Calculated properties

1. tetragonal BiPu2Sb (P4/mmm): PBEsol mass density 11.24 g cm⁻³, mean nearest-neighbor separation 3.115 Å, average distance d_avg from Bi to the 6 nearest atoms 3.115 Å, average distance d_avg from Sb to the 6 nearest atoms 3.115 Å
2. SeS3 (P1): rev-vdW-DF2 mass density 2.889 g cm⁻³, mean nearest-neighbor separation 2.075 Å, average distance d_avg from Se to the 2 nearest atoms 2.269 Å, average distance d_avg from S to the 2 nearest atoms 2.157 Å; vs measured: SeS3 (phase not stated): density = 2.44 g/cm³
3. tetragonal Fe4GaGePd2Pt2Si2 (I4mm): r2SCAN mass density 10.44 g cm⁻³, mean nearest-neighbor separation 2.415 Å, unit-cell edge length a 5.067 Å, lattice parameter c 12.70 Å, average distance d_avg from Ge to the 9 nearest atoms 2.543 Å, average distance d_avg from Ga to the 9 nearest atoms 2.534 Å
4. monoclinic ordered Cs2SnBr0.5Cl1.5I2 (C2/m): HSE06 mass density 3.875 g cm⁻³, mean nearest-neighbor separation 3.210 Å, unit-cell edge length a 8.050 Å, lattice parameter b 19.35 Å, lattice parameter c 8.050 Å, interaxial angle β in the conventional cell 91.26 degrees
5. monoclinic AsPd3Pt (C2/m): r2SCAN mass density 12.19 g cm⁻³, mean nearest-neighbor separation 2.473 Å, unit-cell edge length a 7.984 Å, lattice parameter b 8.002 Å, lattice parameter c 5.409 Å, interaxial angle β in the conventional cell 111.7 degrees
6. orthorhombic Cd6SeTe5 (I222): PBEsol mass density 6.554 g cm⁻³, mean nearest-neighbor separation 2.764 Å, unit-cell edge length a 4.511 Å, lattice parameter b 7.695 Å, lattice parameter c 20.31 Å, average distance d_avg from Te to the 4 nearest atoms 2.832 Å
7. monoclinic ordered Ga0.25Al0.75As0.5Sb0.25P0.25 (Pm): r2SCAN mass density 3.972 g cm⁻³, mean nearest-neighbor separation 2.444 Å, unit-cell edge length a 5.734 Å, lattice parameter b 4.062 Å, lattice parameter c 8.134 Å, interaxial angle β in the conventional cell 90.11 degrees
8. Sc4As2PS (Imma): r2SCAN mass density 4.205 g cm⁻³, mean nearest-neighbor separation 2.683 Å, unit-cell edge length a 7.600 Å, lattice parameter b 10.74 Å, lattice parameter c 7.599 Å, average distance d_avg from As to the 6 nearest atoms 2.687 Å
9. orthorhombic CoNiTi4 (Cmmm): r2SCAN (remark: doubtful: a missing or small moment may come from starting with too little spin, or none) mass density 6.002 g cm⁻³, mean nearest-neighbor separation 2.587 Å, average distance d_avg from Co to the 8 nearest atoms 2.589 Å, average distance d_avg from Ni to the 8 nearest atoms 2.589 Å
10. CsPbInBr4Cl2 (C2): PBEsol mass density 3.986 g cm⁻³, mean nearest-neighbor separation 2.735 Å, unit-cell edge length a 7.156 Å, lattice parameter b 12.95 Å, lattice parameter c 7.614 Å, interaxial angle β in the conventional cell 93.37 degrees
11. BaAu2SnSeS3 (P1): HSE06 mass density 6.101 g cm⁻³, mean nearest-neighbor separation 2.467 Å, unit-cell edge length a 6.655 Å, lattice parameter b 6.687 Å, lattice parameter c 6.615 Å, average distance d_avg from S to the 2 nearest atoms 2.373 Å
12. tetragonal LuNbO4 (I4_1/amd): HSE06 mass density 6.497 g cm⁻³, mean nearest-neighbor separation 1.900 Å, unit-cell edge length a 7.165 Å, lattice parameter c 6.608 Å, average distance d_avg from Nb to the 4 nearest atoms 1.831 Å